Simulation summary

In2Fe3Si4 [Cmcm, orthorhombic] was studied in LDA (remark: doubtful: it includes the strain energy of another functional's geometry), where its formation energy from the elements equals -0.27 eV atom⁻¹.
Y2WO6 [C2/m] was studied in WC (remark: doubtful: it includes the strain energy of another functional's geometry), where its formation energy from the elements equals -3.07 eV atom⁻¹. Experiment gives Y2WO6 (P2/c) a formation enthalpy of -2929 kJ/mol.
Within AM05, AgZnNbO4 [C2] (C2 order) (remark: doubtful: it includes the strain energy of another functional's geometry) is found to have a formation energy from the elements of -1.68 eV atom⁻¹.
CdGe4Se5 [I4/mmm, tetragonal] was studied in r²SCAN, where its formation energy from the elements equals -0.24 eV atom⁻¹.
AlGaIn5N7 [R3m, rhombohedral] was studied in PET-OMAD-S (machine-learned potential), where its formation energy from the elements equals -0.04 eV atom⁻¹.
Within GGA-PBEsol, AgAu2Sb [P4/mmm, tetragonal] is found to have a formation energy from the elements of 0.01 eV atom⁻¹.
ordered Ir3In0.5Al0.5 [P4/mmm, tetragonal] was studied in GGA-PBEsol, where its formation energy from the elements equals -0.08 eV atom⁻¹.
Al5N3PBi [R3m] was studied in OFR2 (remark: doubtful: it includes the strain energy of another functional's geometry), where its formation energy from the elements equals -0.77 eV atom⁻¹.
C5H8BrIN2OTe [P-1, triclinic] was studied in HSE06+D3(BJ), where its formation energy from the elements equals -0.28 eV atom⁻¹.
Cd3SnSe2Te2 [P4mm] was studied in GGA-PBEsol, where its formation energy from the elements equals -0.36 eV atom⁻¹.
Within mBEEF, W3Hf2Ta3 [Immm, orthorhombic] (remark: doubtful: it includes the strain energy of another functional's geometry) is found to have a formation energy from the elements of 0.05 eV atom⁻¹.
Within MS0, Pb2SnSiP4 [I-4] is found to have a formation energy from the elements of 0.12 eV atom⁻¹.